- BaCaSn2O6 [Imm2]: rigid-ion Morse (force field) (remark: without LO-TO splitting) highest-frequency Γ mode without LO–TO splitting 843 cm^-1
- CsNaSe [P-6m2]: PBEsol (remark: without LO-TO splitting) highest-frequency Γ mode without LO–TO splitting 206 cm^-1